| Formula | Space group | Case | Functional | Remark | Result |
|---|---|---|---|---|---|
| Cu3Ga3Al2P2Se6 | I-43m | (211) surface | r2SCAN+rVV10 | may be polar | specific surface energy 0.9 J/m^2 |
| ordered AgGa0.5Al0.5O2 | R-3m | - | r2SCAN | - | enthalpy of formation -1.7 eV atom⁻¹ |
| Cu2SiO4 | P4_2/nnm | - | r2SCAN+U+rVV10 | - | largest site-resolved magnetic moment 0.69 μB; μ_0M_s 0.00 T; ferromagnetic stabilization energy relative to the lowest competing magnetic order -16 meV per magnetic atom |
| SnHfBaTe5 | I4/mmm | - | r2SCAN | - | density 6.52 g/cc; energy relative to competing phases 247 meV per atom; crystal binding energy relative to isolated atoms 3.62 eV atom⁻¹; density of states at the Fermi level 0.38 per eV per atom |
| lithium nitrate (LiNO3) | P6_322 | - | GW (G0W0 from r2SCAN) | - | calculated VBM–CBM gap 6.4 eV |
| InMn2Th2 | Cmmm | - | r2SCAN | - | volume 24 Å³/atom |
| EuTiCr3As5 | Cm | - | r2SCAN | - | enthalpy of formation -0.6 eV atom⁻¹ |
| Pd2IrFe3 | P4/mmm | - | r2SCAN | - | volume 14 Å³/atom |
| BaMo2O16P4 | P2_1/c | - | r2SCAN+U | the magnetic order is undecided | largest site-resolved magnetic moment 0.43 μB; μ_0M_s 0.00 T; ferromagnetic stabilization energy relative to the lowest competing magnetic order -1 meV per magnetic atom |
| BiCrVTi5 | Pmm2 | - | r2SCAN | - | density 6.61 g/cc; energy relative to competing phases 88 meV per atom; crystal binding energy relative to isolated atoms 4.25 eV atom⁻¹; density of states at the Fermi level 0.81 per eV per atom |
| Mn2ZnNa8O3F8 | P3m1 | - | r2SCAN+U | - | total magnetic moment per atom 0.0 μB/atom |
| FeNdC2 | Cc | - | r2SCAN | - | compression modulus 149 GPa |